Simulation summary

- MgSn(BO3)2 (R-3): HSE06 hybrid DFT computed minimum direct band gap 6.00 eV
- Ba3WO6 (Fm-3m): DD-r²SCANH with spin-orbit coupling computed band gap 5.02 eV